DFT results

crystal, space group, case, functional, result
HfZrGe2O8, "Cm, No. 8", at the lattice parameters of HfZrTi2O8, DFT (PBEsol), lowest optical phonon at the zone centre (negative if imaginary) 104.0 cm⁻¹; mean electronic relative permittivity 4.193; long-wavelength refractive index (mean over directions) 2.048
Pb3ZrPtO7, I4mm, -, DFT (PBE), volume 15 Å³ per atom
NbWS3Te, "P3m1, No. 156", -, PBE+D3(BJ), energy of formation -0.8 eV per atom
AuBiSe2, "P3m1, No. 156", under 4 GPa, DFT (PBEsol), lattice constant a 4.154 Å; lattice constant c 6.834 Å; density 9.169 g/cm³; mean distance to the nearest neighbour 2.684 Å; shortest distance from Bi to its first shell of neighbours 2.844 Å; longest distance from Bi to its first shell of neighbours 2.906 Å